formula	case	functional	Si-Si distance at the transition state (a bond that the reaction forms) [Å]	Si-Cl distance at the transition state (a bond that the reaction forms) [Å]	Si-Cl distance at the transition state (a bond that the reaction breaks) [Å]	lower bound on the transition state's imaginary frequency [cm-1]
chlorine-covered silicon (001)-2×1 surface with its in-plane lattice parameter changed by −1.5%	reaction SiCl2(g) + Cl* → SiCl3* (insertion in a surface bond) at a surface Si atom, 2.29 nm² cell	r²SCAN+rVV10	2.72	2.47	2.23	96